{"compound": "zincblende AlP", "space_group": "F-43m, no. 216", "system": "Ba_Al", "method": "DD-RSH-CAM", "distance from the Ba atom to its nearest neighbour, P (charge -1) [Å]": 2.83, "displacement of the Ba atom from the lattice site (charge -1) [Å]": 0.67}